DFT results

Within HSE06, the ruthenium interstitial in α-Al2O3 (charge +3, spin 1/2, about C1 symmetry, nucleus: Al with 6 O at 1.85 to 1.99 Å, 3.37 Å from the atom with the most spin, the higher in isotropic coupling's size of 2 such) (remark: the isotropic part lacks core polarization) is found to have a smallest-magnitude principal value of the ²⁷Al hyperfine tensor of 7.47 MHz, an intermediate-magnitude principal value of the ²⁷Al hyperfine tensor of 7.61 MHz and a principal ²⁷Al hyperfine coupling of largest magnitude of 11.5 MHz.
Pt(MeCp)Me3 adsorbed on bare monoclinic HfO2(001) (coverage 0.95 per nm², intact) was studied in ωB97M-V//r2SCAN+rVV10 (remark: not checked against measurements; partly dissociated, with a bond stretched by over 18%; the surface is metastable, as it has a lower form; a bond of the surface opens), where its binding energy to the surface (negative if bound) equals -2.64 eV.
An O atom (bonded to C, and to Si of the surface; O-C 1.33 Å, O-surface Si 1.71 Å; one of 2 alike) of intact adsorbed dicobalt hexacarbonyl tert-butylacetylene on bare β-Si3N4(0001) (coverage 0.67 per nm²) was studied in HSE06 ΔSCF on r2SCAN+rVV10 geometries (remark: its lab check passed, but had no case like this; the surface is metastable, as it has a lower form; partly dissociated, with a bond stretched by over 18%; at best metastable, as a reacted form is lower; a bond of the surface opens; less sure, as electrons probably drifted into a level that the hole pulls down), where its binding energy Eb of the oxygen 1s level with respect to the vacuum level of the surface without adsorbates (calibrated to one measured line) equals 537.51 eV.
Within optB88-vdW on rev-vdW-DF2 geometries, an ordered monolayer of the alcohol C8H18O (R-OH → RO* + H*, R = octyl, H* on a surface anion) on unfunctionalized RuO2(110) (3.4 molecules per nm², 2 per cell) (remark: not checked against measurements; r2SCAN+rVV10's magnetism here may be an artefact; without spin, though the layer may be magnetic) is found to have a ΔE_rxn per molecule (vs uncoated surface + gas, negative if favourable) of -2.57 eV.
Within HSE06, P on Si's site with added H near the interface of SiO2 on Si(001) (model 3) (7.7 Å into the Si from interface 1) (remark: one site in one model; a metastable level; the passivant doesn't stay bonded at the defect; this method missed its lab check) is found to have a thermodynamic transition level ε(+1/0) relative to the Si valence band maximum of 0.13 eV.
Within HSE06-D3(BJ)//r2SCAN+rVV10, the etch step H2O2(g) → H2O (near the surface, with no covalent bond to it) + O (on the site's own Si and its neighbour Si), with the surface's Si-Si parted (the first reaction of H2O2 near the Si-Si back bond of (*Si)(*SiH)SiF2; once the site has reacted with 1 HF) on H-terminated Si(110) (one H per surface Si atom) (1.25 nm² cell) (remark: its k-points omit Γ, so the gap may be too wide) is found to have a computed energy gap Eg of the thin slab with its surface states prior to the reaction of 2.49 eV, a slab valence band maximum (VBM) including surface states, relative to vacuum, before reaction of -5.75 eV, a slab LUMO energy vs. vacuum before the reaction step of -3.26 eV, a computed thin-slab band gap including surface states at the transition state of 1.96 eV and a computed electronic band gap of the product-adsorbed thin slab, with surface states included of 2.49 eV.
Within r2SCAN+rVV10, a (111) slab in vacuum with 5 cation layers cleaved from bulk cubic ZrO2 (space group P-43m) (at -4.5% biaxial strain, bare, held to its symmetry) (remark: the same calculation in HSE06 missed its lab check; keeps its phase only while its symmetry is held; the k-mesh can miss a band edge) is found to have an ionization energy from the bulk VBM at the positive polar surface of 7.82 eV and a bulk-based ionization potential (IP) of the negative polar face of 7.45 eV.
Within r2SCAN ΔSCF, an O atom (bonded to 2 Zr at 2.06 to 2.49 Å and 2 Hf at 2.16 to 2.23 Å; 2.3 Å from the defect's centre; 4.3 Å into the orthorhombic Hf0.5Zr0.5O2 from the electrode's outer plane that the polarization points towards) at an O vacancy (2.1 Å into the orthorhombic Hf0.5Zr0.5O2 from the electrode's outer plane that the polarization points towards) in a stack of metal–insulator–metal stack of o-Hf0.5Zr0.5O2 and two W(001) contacts, enriched in oxygen by 6.0 atoms per nm² (remark: atoms' shifts narrowly missed their lab check; one small model of the interface; the stack has a lower, rebuilt form; the oxide's binding energies are probably too high) is found to have an O 1s BE (vs. EF, calibrated to one measured line) of 531.27 eV.
Within r2SCAN+rVV10, one CO2 molecule in non-crystalline As2Se3 (at one cell's lowest site, centred 2.96 Å from the nearest atom of the undisturbed glass, closest contact O to As 3.15 Å, at rest) (remark: a learned potential made the glass) is found to have a molecular Bader charge of -0.08 e, a greatest distance between bonded atoms of the molecule of 1.171 Å, a maximum displacement magnitude among the glass matrix atoms of 0.61 Å and a strain energy of the glass network of 0.04 eV.
The Cu-N pair (Cu on Ru's site and interstitial N) in RuAl in Pm-3m (CsCl type structure, 108-site supercell, 3.72 Å apart, sharing 1 host neighbour, N beside 2 Al and 4 Ru) was studied in r2SCAN, where its excess relaxation volume of the pair over the two separated defects combined equals -0.1 Å3, its maximum host-atom displacement equals 0.34 Å, its Cu Bader charge equals -0.82 e, its minimum Cu-Al distance equals 2.49 Å, its off-center displacement of Cu equals 0.06 Å and its N Bader charge equals -1.70 e.
Within HSE06, a pair made of a nitrogen vacancy and a silicon dopant on a boron site in h-BN in P63/mmc, No. 194 (at the measured lattice, charge +1, spin 1/2, about C2 symmetry, nucleus: N with 2 B at 1.44 to 1.47 Å and 1 Si at 1.71 Å, 2.83 Å from the atom with the most spin, mean of 2 alike) is found to have an isotropic hyperfine parameter A_iso of ¹⁴N of 5.86 MHz, a ¹⁴N dipolar HFCC A_dip (A∥ = A_iso + 2A_dip) of 1.51 MHz, a ¹⁴N nuclear quadrupole coupling constant of 0.64 MHz, an asymmetry parameter of the electric-field-gradient (EFG) tensor of 0.42, a spin-up minus spin-down electron count in the atom's Voronoi cell of 0.023 electrons and a site-projected net spin of s character (PAW sphere) of 0.002 electrons.
An O atom (bonded to 2 In and 1 Zn; 3.20 Å from the defect) at interstitial H (charge -1; as a hydroxyl; nearest metals Zn at 2.4 Å, In at 2.4 Å, Zn at 2.4 Å, In at 2.5 Å and Zn at 2.9 Å) in a-In–Ga–Zn–O with cation ratio In:Ga:Zn = 5:1:6 was studied in r2SCAN (remark: such values missed their lab check; a learned potential made the glass; the structure isn't a minimum in HSE06; it may ionize in a larger cell; metals trap two of the electrons, and in HSE06 such forms are almost never as stable as charge +1), where its C_Q (e²qQ/h) of ¹⁷O equals 4.56 MHz and its EFG tensor asymmetry equals 0.67.
The iron interstitial in wurtzite ZnO in P63mc, No. 186 (charge +3, 5 unpaired electrons, no free-carrier scattering, 1e20 defects/cm³) was studied in r2SCAN + T-matrix and Boltzmann transport (remark: this method missed its lab check on dopants that give free carriers; the defect's scattering is probably a little low; leaves out scattering by the defect's spin or reorientation; the longest shear waves are probably too slow), where its avg. phonon-defect scattering rate (ΔIFC only, f = 0.5 THz) equals 0.30 ns⁻¹ and its avg. phonon-defect scattering rate (ΔIFC only, f = 1 THz) equals 3.9 ns⁻¹.
Within RPBE on r2SCAN geometries, vacancy-mediated migration of palladium in Mo2C in Pbcn, No. 60 (on Mo's site, paired with a vacancy of Mo, axes a < c < b) (remark: not checked against measurements; activation energies built on it missed their lab check) is found to have a migration energy along [001] of 2.79 eV, an upper bound on the migration barrier within the (010) plane of 2.90 eV, an upper bound on the 3D migration barrier of 2.95 eV and a peak energy of the highest impurity–vacancy exchange step, measured from the most strongly bound impurity–vacancy pair of 1.84 eV.
Within PBEsol, Ce-doped tetragonal HfO2 (P42/nmc) with 12.5% of the cation sites substituted (clamped to the polar phase's (001) plane at -2% biaxial strain, in its own lowest orientation, one quasi-random Hf28Ce4O64 cell) (remark: the same calculation in r2SCAN+rVV10 missed its lab check; the tetragonal cell is distorted, and is tetragonal only on average) is found to have a ΔE relative to the polar Pca2_1 film of 32.4 meV per formula unit.
Within HISS, interstitial H near the HfO2/Si(001) interface (0.2 Å into the Si from interface 1, the upper (001) face of Si against HfO2, bonded to 1 O at charge +1, bonded to 2 Hf at charge -1) (remark: one site in one model; one charge is only metastable; its depth differs with its charge; the same calculation in HSE06 missed its lab check) is found to have a thermodynamic transition level ε(+1/-1) relative to the Si valence band maximum of 1.67 eV.
A free-standing 0.45 nm diameter [2-1-10] nanowire of Re in P63/mmc (3 atoms per repeat, 300 K, current along the wire) was studied in r2SCAN (remark: not checked against measurements; magnetic here, unlike the bulk, perhaps spuriously; functionals differ widely on its moments; another spin state competes), where its ballistic-limit conductance (chemical potential shift Δμ = -0.2 eV) equals 3.23 G₀, its ballistic-limit conductance (chemical potential shift Δμ = -0.1 eV) equals 3.01 G₀, its ballistic-limit conductance (chemical potential shift Δμ = +0.1 eV) equals 3.12 G₀ and its ballistic-limit conductance (chemical potential shift Δμ = +0.2 eV) equals 3.28 G₀.
Within ωB97M-V/SMD//B3LYP-D4, aqueous-phase Si–Cl bond cleavage by H2O in a Si(SiH3)3–Cl cluster representing silicon after halogen etching (no further explicit waters, etchant at 1 mol/L, direct path with no adduct) (remark: this method missed its lab check) is found to have an effective activation Gibbs energy at 25 °C (maximum rise above the lowest preceding minimum, reactants included) of 104.5 kJ mol⁻¹ and a log10 of the per-bond transition state theory rate in s⁻¹ at 25 °C in pure H2O of -5.5.
Be on Ga's site next to C on O's site in β-Ga2O3 in C2/m (charge 0, spin 1/2, on the Ga site with 4 O at a mean 1.84 Å and the O site with 3 Ga at a mean 1.87 Å, about C1 symmetry, nucleus: Ga with 4 O at 1.81 to 2.01 Å, 2.83 Å from the atom with the most spin) was studied in HSE06 (remark: this charge is never the stable one), where its e²qQ/h for ⁶⁹Ga equals 49.7 MHz, its asymmetry parameter of the electric-field-gradient (EFG) tensor equals 0.48, its spin-up minus spin-down electron count in the atom's Voronoi cell equals 0.013 electrons, its site-projected net spin of s character (PAW sphere) equals 0.005 electrons, its net p-electron spin within the atom's projector augmented-wave sphere equals 0.009 electrons and its integrated d spin density inside the atomic PAW sphere equals 0.001 electrons.
Within r2SCAN+rVV10, the reaction Si-H + HBr → Si-Br + H2 of one molecule with one Si-H bond in a-Si:H with 10 at.% H (H12Si108 model) (at one 1.49 Å bond picked for a low transition state, with the attacked Si bonded to H at 1.49, Si at 2.32, Si at 2.32 and Si at 2.35 Å, and the leaving H to 1 Si) (remark: barely checked against measurements; a learned potential made the glass; other bonds change too; probably about 0.2 eV too low, to judge by coupled cluster on molecules; the highest of 3 saddles; a higher saddle may lie on the way) is found to have a transition-state energy above the molecule's lowest state beside the bond of 0.17 eV.
H_i defect in amorphous In-Sn-Zn oxide, cation ratio In:Sn:Zn = 1:1:1 (150-atom sample no. 5) was studied in DD-PBE0 (remark: a learned potential made the glass; the activation energy is too high, to judge by measurements on In-Ga-Zn oxides), where its migration energy for long-range transport measured from the global-minimum site, charge state +1 equals 1.56 eV.
gaseous IrH(GeH3)(MeCp) was studied in ωB97X-D3(BJ), where its μ_tot equals 4.75 D.
the reaction Al(CH3)3* → Al(CH3)2* + CH3* on Al-terminated γ-TiAl(110) precovered with 4.4 N(CH3)2 per nm² (1.37 nm² cell) was studied in r2SCAN+rVV10//rev-vdW-DF2 (remark: the same calculation in rev-vdW-DF2 missed its lab check on clean surfaces' barriers; an adsorbed state may be short-lived; it may split as it lands; the saddle has no imaginary mode on a rigid slab; the layer rearranges into a higher form than its reference, and a lower one may exist; the slab's lower magnetic state isn't used), where its activation barrier relative to the adsorbed reactant equals 1.30 eV.
Within rev-vdW-DF2, Si adsorbed on free-standing monolayer 1T-SnS2 (remark: depends on the cell's size; the same atoms are lower as another defect; not checked against measurements) is found to have a binding energy of the free neutral atom to the sheet (positive if bound) of 3.50 eV.